Calculated properties

Crystal	Symmetry	System	Theory	Remark	Result	experiment
Pd7GaAs2Te2	I4/mmm, tetragonal	Se on the Te site, 1 in 4	AM05	-	density of states within about 0.4 eV of the Fermi level 0.336 states/eV per atom	-
CoAu2Cu3Sn6	P3m1	-	r²SCAN	-	density of states within about 0.4 eV of the Fermi level 0.416 states/eV per atom	-
CaAl3Ge	P1	neutral Al-on-Ge antisite, 25-atom cell	PBEsol	-	density of states within about 0.4 eV of the Fermi level 0.414 states/eV per atom	-
Si6GeSn5	Cm	neutral Ge-on-Sn antisite (site 3 of 5), 36-atom cell	PBEsol	-	density of states within about 0.4 eV of the Fermi level 0.123 states/eV per atom	-
MoSi2-type Au2Al	-	Fe on the Al site, 1 in 9	rev-vdW-DF2	-	density of states within about 0.4 eV of the Fermi level 0.314 states/eV per atom; spin polarisation near the Fermi level -19.70 %; net spin moment of the cell 3.403 μB; largest spin moment on one atom 3.005 μB	-
Fe7Ir	P4/mmm	Cu substituting for Ir, 1 in 4	PBEsol	-	density of states within about 0.4 eV of the Fermi level 0.935 states/eV per atom; spin polarisation near the Fermi level 16.43 %; net spin moment of the cell 66.99 μB; largest spin moment on one atom 2.421 μB	-
Ti6RuAlC4	P-6m2	neutral Ru-on-Ti antisite (site 1 of 3), 48-atom cell	r2SCAN+rVV10	-	density of states within about 0.4 eV of the Fermi level 0.385 states/eV per atom	-
BaMg6Zn4	P-6m2, hexagonal	neutral Ba self-interstitial, 33-atom cell	MS0	-	density of states within about 0.4 eV of the Fermi level 0.389 states/eV per atom	-
BaRhAl6	P4/mmm, tetragonal	-	r2SCAN+rVV10	-	density of states within about 0.4 eV of the Fermi level 0.363 states/eV per atom	-
rock-salt ScSe	-	-	HSE06	-	density of states within about 0.4 eV of the Fermi level 0.518 states/eV per atom	-
RuIr3	P4/mmm, tetragonal	Cu on the Ir site (next to 8 Ir and 4 Ru), 1 in 24	PBEsol	-	density of states within about 0.4 eV of the Fermi level 0.917 states/eV per atom	-
Mg3Au2Ag2	C2/m, monoclinic	-	HSE06	-	density of states within about 0.4 eV of the Fermi level 0.241 states/eV per atom	-
SrAu10Zn2	P-1, triclinic	neutral Zn-on-Au antisite (14-fold site), 26-atom cell	HSE12s	-	density of states within about 0.4 eV of the Fermi level 0.246 states/eV per atom	-
V12AuSi3	Pmmm, orthorhombic	Fe on the vanadium site (site 4 of 5), 1 in 24	SG4	-	density of states within about 0.4 eV of the Fermi level 1.137 states/eV per atom	-
Fe3O4	I4_1/amd, tetragonal	-	SCAN	-	density of states within about 0.4 eV of the Fermi level 0.490 states/eV per atom; spin polarisation near the Fermi level -99.77 %; largest spin moment on one atom 4.041 μB	Fe3O4 (Fd-3m): ordered moment 3.82 μB (for Fe, A site, polarized neutron diffraction)
La2Sc2Ge2N	I4/mmm	-	BLYP	-	density of states within about 0.4 eV of the Fermi level 0.670 states/eV per atom	-
HfPd4Al3	R-3m, rhombohedral	Zr on the Hf site, 1 in 4	r2SCAN+rVV10	-	density of states within about 0.4 eV of the Fermi level 0.440 states/eV per atom	-
CaTl3	Pm-3m, cubic	-	r2SCAN+SOC	-	density of states within about 0.4 eV of the Fermi level 0.487 states/eV per atom	-
AuAgCu2	Pmmm	neutral Ag-on-Cu antisite, 32-atom cell	r²SCAN	-	density of states within about 0.4 eV of the Fermi level 0.259 states/eV per atom	-
La2PtCu3Al4	P-4m2, tetragonal	Cd on the Al site (site 2 of 3), 1 in 16	HSE06	-	density of states within about 0.4 eV of the Fermi level 0.541 states/eV per atom	-
MgTa3B8	P6/mmm, hexagonal	neutral Ta monovacancy (site 2 of 2), 48-atom cell	PBEsol	-	density of states within about 0.4 eV of the Fermi level 0.239 states/eV per atom	-
CaY6Se8	Fm-3m, cubic	-	r²SCAN	doubtful	density of states within about 0.4 eV of the Fermi level 0.402 states/eV per atom	-
La2PdSi3	Fmmm, orthorhombic	Ba on the La site (next to 4 Pd and 8 Si), 1 in 8	r2SCAN+SOC	-	density of states within about 0.4 eV of the Fermi level 0.424 states/eV per atom	-
Sr2CuSi	R3m, rhombohedral	Ca on the Sr site (site 2 of 2), 1 in 26	r²SCAN	-	density of states within about 0.4 eV of the Fermi level 0.590 states/eV per atom	-
ordered Mg0.5Zn0.5Ga3	P4/mmm, tetragonal	Sn on the Ga site (next to 8 Ga, 2 Mg and 2 Zn), 1 in 24	PBEsol	-	density of states within about 0.4 eV of the Fermi level 0.350 states/eV per atom	-
Zr2Ru3PdSi3	Amm2, orthorhombic	neutral Ru monovacancy (site 2 of 2), 36-atom cell	HSE06	-	density of states within about 0.4 eV of the Fermi level 0.353 states/eV per atom	-
Hf2ZnC	P2_1/m, monoclinic	-	PBEsol	-	density of states within about 0.4 eV of the Fermi level 0.418 states/eV per atom	-
Mg2NiAl3	P6_3/mmc, hexagonal	neutral Ni monovacancy, 36-atom cell	r²SCAN	-	density of states within about 0.4 eV of the Fermi level 0.317 states/eV per atom	-
CsUTiTe5	Pmma, orthorhombic	-	r²SCAN	-	density of states within about 0.4 eV of the Fermi level 0.531 states/eV per atom; spin polarisation near the Fermi level 43.91 %; largest spin moment on one atom 2.271 μB	-
AgInSbS4	Imma	Br substituting for S (next to 1 Ag, 1 In and 2 Sb), 1 in 16	HSE06	doubtful: the cells may differ in a second way, such as a distortion that only some of them made, so their differences needn't come from the stated change	density of states within about 0.4 eV of the Fermi level 0.171 states/eV per atom	-
YSnSe2O	P4/nmm	neutral Se-on-Sn antisite, 30-atom cell	LDA	doubtful	density of states within about 0.4 eV of the Fermi level 0.230 states/eV per atom	-
Mg3Y3Ir2Zn	P31m, trigonal	Zr on the Y site, 1 in 9	HSE06	-	density of states within about 0.4 eV of the Fermi level 0.557 states/eV per atom	-